According to DFT-r2SCAN, monoclinic LuRuO4 (space group P2_1/c) has a mean Bader atomic volume of lutetium of 11.7 Å³, a mean Bader atomic volume of ruthenium of 9.9 Å³ and a mean Bader atomic volume of oxygen of 12.0 Å³. At the DFT-r2SCAN level, monoclinic zirconium dioxide (space group P2_1/c) shows a conduction-band effective mass 6° off the bc-plane normal of 1.1 mₑ, a b-axis electron effective mass of 1.5 mₑ and an electron m* at 6° relative to the c axis of 7.3 mₑ. At the DFT-r2SCAN level, hexagonal Ti6ZnAs2 (space group P-62m) shows a shortest Ti–Zn distance of 2.48 angstrom and a shortest Ti–As distance of 2.61 angstrom. According to DFT-r2SCAN, monoclinic Ta5VC6 (space group C2/m) has a logarithmic derivative of the magnetic moment with respect to volume of 3.73 and a bulk modulus of 314 GPa.